DFT results

Crystal & Symmetry & System & Method & Remark & Electron band mass [m0] & experiment \\
\hline
GeC3O8 & C2 & - & DFT (r2SCAN) & - & 0.88 & - \\
GaTe (gallium(II) telluride) & - & freestanding sheet, on the lattice of GaSe & DFT (PBEsol) & - & 0.27 & - \\
rhombohedral GeSb₂S₄ & R3m & -1% uniaxial strain along [0001] & DFT-LDA & doubtful: the gap is so narrow that the bands may be inverted & 0.14 & - \\
monoclinic GePSe₃ & C2/m & - & rev-vdW-DF2 & - & 0.20 & - \\
monoclinic LiNbO₃ (LN) & C2/m & +1.6% uniaxial strain along [010] & DFT-LDA & - & 1.28 & - \\
orthorhombic tridymite (silicon dioxide) & C222₁ & - & DFT-LDA & - & 0.56 & SiO2 (amorphous): electron mass = 0.5 m_e (film, tunnelling effective mass, thermally grown thin oxide, Fowler-Nordheim tunnelling) \\
rutile nickel difluoride & P4₂/mnm & - & DFT (PBEsol) & - & 2.13 & - \\
Ge2Si3 & R3m & - & DFT (r2SCAN) & - & 0.29 & - \\
orthorhombic Pb₂CdAs₂ & Cmc2₁ & - & rev-vdW-DF2 & doubtful & 0.34 & - \\
perovskite KZnF3 & Pm-3m & +2% uniaxial strain along [001], other dimensions held & PBE+D3 & - & 0.71 & - \\
alpha-vanadia & Pmmn & +1.5% biaxial strain in the (100) plane & DFT (r2SCAN) & - & 2.84 & - \\
monoclinic ordered AlP₀.₈₇₅As₀.₁₂₅ & Cm & +1% biaxial strain in the (010) plane & GLLB-SC & doubtful & 0.23 & - \\
orthorhombic HfSiO₄ (hafnium orthosilicate) & Cmmm & - & PBEsol+U & - & 0.53 & - \\
tetragonal Mg₂ZnO₃ & I4/mmm & - & DFT (PBEsol) & - & 0.29 & - \\
W3MoSe8 & P-6m2 & -3% biaxial strain in the (0001) plane, other dimensions held & GFN1-xTB (tight binding) & - & 0.58 & - \\
orthorhombic Ba₃ZrTi₂O₉ & Pmm2 & at 5 GPa & DFT (r2SCAN) & - & 1.00 & - \\
orthorhombic Sr₂HfPbO₆ & Pmm2 & - & DFT (r2SCAN) & - & 0.25 & - \\
trigonal YGaN₂ & P3m1 & - & DFT (r2SCAN) & - & 0.15 & - \\
RuP2 & Pnnm & on the lattice of FeP2 & DFT (r2SCAN) & - & 0.51 & - \\
β-tin(IV) nitride & - & - & RPBE+D3 & doubtful: the gap is so narrow that the bands may be inverted & 0.08 & - \\
matlockite-type SrFCl & - & +2.4% biaxial strain in the (001) plane, other dimensions held & DFT (r2SCAN) & - & 0.56 & - \\
monoclinic Sc₅AlN₆ & Cm & - & DFT (PBE) & - & 0.43 & - \\
orthorhombic BN (boron nitride) & Fmm2 & -1.2% uniaxial strain along [100] & r2SCAN+rVV10 & - & 0.45 & - \\
monoclinic MgCd₂ZnO₄ & Pm & +3% uniaxial strain along [001], other dimensions held & DFT (PBEsol) & - & 0.13 & - \\